- La2CoS in Cmcm: r²SCAN+rVV10 total magnetic moment per atom 0.0 Bohr magnetons per atom
- Rb3Ac2UTe6 in C2/m: r²SCAN+rVV10 total magnetic moment per atom 0.2 Bohr magnetons per atom
- PdPt8 in I4/mmm: r2SCAN meta-GGA total magnetic moment per atom 0.3 Bohr magnetons per atom
- Mn2AgAu9 in P4/mmm: r2SCAN meta-GGA total magnetic moment per atom 0.0 Bohr magnetons per atom
- Cr3RuRh4 in I4/mmm: r2SCAN meta-GGA total magnetic moment per atom 0.0 Bohr magnetons per atom
- CoNb2O6 in C2/m: r²SCAN+U total magnetic moment per atom 0.0 Bohr magnetons per atom
- Mn2CoInN in P4/mmm: r2SCAN meta-GGA total magnetic moment per atom 0.0 Bohr magnetons per atom
- NaVF4 in P21/c: r²SCAN+U total magnetic moment per atom 0.0 Bohr magnetons per atom